| Crystal | System | Functional | Remark | Result |
|---|---|---|---|---|
| gas-phase reaction CH3CH(CH3)NCHCH3 → CH3CHCH3 + CH3CHN | - | ωB97M(2)//PBE0-D3(BJ) | not checked against measurements | enthalpy change for the reaction at 298 K 321.1 kJ/mol |
| SiO2(101) surface in the α-cristobalite phase with a silanol number of 4.9 OH/nm² (single silanols) | etch step (*O)2HfF2 + HF(g) + H2O(g) → (*O)HfF3 + *OH + H2O(g) (HF breaking the Hf-O back bond, with H2O as the proton's relay; once the site has reacted with 1 HF; Hf in place of the reacting Si atom; the site also has a dative bond to *OH), lateral cell size: 1.63 nm² | r²SCAN+rVV10 | not checked against measurements; other bonds change too | reaction energy from separated reactants to separated products at the most favorable site found -0.71 eV |